Calculated properties

DFT (r2SCAN) predicts that interstitial C near the interface of nitrided SiO2 on the polar faces of 4H-SiC (0.6 Å into the amorphous SiO2 from interface 2, the C face, (000-1), of 4H-SiC against nitrided SiO2, bonded to 1 C + 3 Si at charge +2, bonded to 1 C + 2 Si at charge -4) (remark: one site in one model; one charge is only metastable; includes a wider rearrangement of the stack; its rebonding leaves an atom further out short of a bond; the defect moves or rebonds away from this site; not converged with the cell's size; the same calculation in HSE06 missed its lab check) has a thermodynamic transition level ε(-1/-3) relative to the 4H-SiC valence band maximum of 2.95 eV and a thermodynamic transition level ε(-2/-3) relative to the 4H-SiC valence band maximum of 2.90 eV.